With PBEsol on r²SCAN+rVV10 geometries, we obtain for a shorted capacitor of wurtzite AlN (0001) between Ru(0001) electrodes (8 cation planes thick, hcp Ru strained to fit the film, abrupt single-domain model, with 1/3 N removed for each outermost cation at its top interface, polarized toward the top interface) (remark: not checked against measurements; includes any change in the interface's reconstruction) an energy change from the stoichiometric interface (relative to N2 at 0 K, uncorrected) of 3.11 eV per N removed.